crystal & system & theory & remark & mean electronic polarisability at zero frequency [Å3] \\
\hline
gaseous Hf(vinyl)(NMe2)3 & name: tris(dimethylamido)(vinyl)hafnium & ωB97M-V without VV10//ωB97X-D3(BJ) & not checked against measurements & 25.8 \\
gaseous YCl3(py) & name: trichloro(pyridine)yttrium & ωB97M-V without VV10//ωB97X-D3(BJ) & not checked against measurements & 21.1 \\
gaseous TaCl4(NiPr2) & name: tetrachloro(diisopropylamido)tantalum & ωB97M-V without VV10//ωB97X-D3(BJ) & not checked against measurements & 26.9 \\
gaseous ScH(NMe2)2 & name: bis(dimethylamido)hydridoscandium & ωB97M-V without VV10//ωB97X-D3(BJ) & not checked against measurements & 16.9 \\
gaseous ZrCl3(hmds) & name: (bis(trimethylsilyl)amido)trichlorozirconium & ωB97M-V without VV10//ωB97X-D3(BJ) & not checked against measurements & 30.9 \\
gaseous MnCp(CO)(CNMe) & name: carbonyl(cyclopentadienyl)(methyl isocyanide)manganese & ωB97M-V without VV10//ωB97X-D3(BJ) & not checked against measurements; a ground state's spin is unsure & 20.6 \\
gaseous Ni(Me-amd)2 & name: bis(N,N'-dimethylacetamidinato)nickel & ωB97M-V without VV10//ωB97X-D3(BJ) & not checked against measurements & 23.8 \\
gaseous PtCl2(tmeda) & name: dichloro(tetramethylethylenediamine)platinum & ωB97M-V without VV10//ωB97X-D3(BJ) & not checked against measurements & 23.1 \\
gaseous Y(OEt)3 & name: triethoxoyttrium & ωB97M-V without VV10//ωB97X-D3(BJ) & not checked against measurements & 19.3 \\
gaseous P(NH2)(OtBu)2 & name: aminobis(tert-butoxy)phosphine & ωB97M-V without VV10//ωB97X-D3(BJ) & not checked against measurements & 21.2 \\
gaseous PH2(hmds) & name: (bis(trimethylsilyl)amino)phosphine & ωB97M-V without VV10//ωB97X-D3(BJ) & not checked against measurements & 23.1 \\